Simulation summary

Q: What does r2SCAN meta-GGA give for N_i at the C-terminated core of the 90° Shockley partial in carborundum (SiC) (space group F-43m) (Burgers vector 1/6⟨112⟩, line along ⟨110⟩, glide plane (111), core structure: glide set, with the double-period reconstruction, one defect per 12.3 Å of line)?
A: The shortest bond length of N at the dislocation core in the 0 charge state is 1.44 Å, the net atomic charge of N at the dislocation core from Löwdin population analysis, charge state 0 is -0.72 e, the local magnetic moment of N at the dislocation core, charge state 0 (Hirshfeld partitioning) is 0.07 μB, the distance of the lowest-energy site from the dislocation core centre, charge state 0 is 0.3 Å and the excess Voronoi volume of its most stable site in the clean dislocation core, for charge state 0 is -0.6 %.